{"formula": "MgNiGeO₄", "sg": "Imma", "case": "at 600 K", "xc": "r2SCAN+U", "κ_L along a in a single 100 nm grain [W/(m K)]": 8.1, "single-grain lattice thermal conductivity κ_l (b axis, 100 nm grain) [W/(m K)]": 9.7, "lattice thermal conductivity along the c axis within a single 100 nm grain [W/(m K)]": 8.0}
{"formula": "calcium titanium oxide (CaTiO₃)", "sg": "Imma", "case": "CB electrons", "xc": "HSE06 + spin-orbit coupling", "600 K Seebeck coefficient when doped to 1e+18 carriers per cubic centimeter [μV K⁻¹]": -686, "600 K Seebeck coefficient when doped to 1e+19 carriers per cubic centimeter [μV K⁻¹]": -488, "600 K Seebeck coefficient when doped to 1e+20 carriers per cubic centimeter [μV K⁻¹]": -298, "600 K Seebeck coefficient when doped to 1e+21 carriers per cubic centimeter [μV K⁻¹]": -142}
{"formula": "MgTa₂N₄", "sg": "Cmcm", "xc": "HSE06 + spin-orbit coupling", "600 K intrinsic carrier concentration [per cm³]": 1.5e+14, "900 K intrinsic carrier concentration [per cm³]": 2.2e+16}
{"formula": "monoclinic MoO2", "sg": "P21/c", "xc": "DFT (r2SCAN)", "unscreened plasma energy ħω_pl [eV]": 2.4, "Fermi-surface rms of the electron group velocity [×10⁶ m/s]": 0.40, "ħω_ln [meV]": 43, "root-mean-square phonon energy ħω_2 weighted by electron–phonon coupling [meV]": 53, "λ⟨ω²⟩ [meV²]": 620, "phonon energy at which the cumulative electron-phonon coupling λ(ω) reaches half its total [meV]": 42}